DFT results

| Crystal | Space group | Case | Theory | Result |
|---|---|---|---|---|
| GeNbO | C2, No. 5 | - | r²SCAN | D_calc 7.16 g/cm³; energy relative to competing phases 121 meV per atom; E_coh per atom 5.82 eV per atom; DOS at the Fermi level 0.32 per eV per atom |
| Hf3N4 | Pnma, No. 62 | - | r²SCAN | formation enthalpy -1.83 eV per atom |
| AlNb2Ir2Te7 | Pmn2_1, No. 31 | ISPIN = 1 | r2SCAN+rVV10 | D_calc 7.91 g/cm³; E_coh per atom 4.63 eV per atom; DOS at the Fermi level 0.286 per eV per atom |
| Mg2MnWN4 | P6_3/mmc, No. 194 | - | HSE | formation enthalpy -0.76 eV per atom |
| V2CuSn | I4/mcm, No. 140 | - | r²SCAN | D_calc 7.42 g/cm³; energy relative to competing phases 131 meV per atom; E_coh per atom 4.12 eV per atom; DOS at the Fermi level 0.78 per eV per atom |
| Mg6As | R-3, No. 148 | - | r²SCAN | D_calc 2.45 g/cm³; energy relative to competing phases 233 meV per atom; E_coh per atom 1.93 eV per atom; DOS at the Fermi level 0.36 per eV per atom |
| LuInF6 | Fm-3m, No. 225 | (110) surface | r²SCAN | surface energy σ 0.85 J/m2 |
| NaFeS2 | I-42d, No. 122 | - | r²SCAN | magnetic moment 0.00 Bohr magnetons per atom |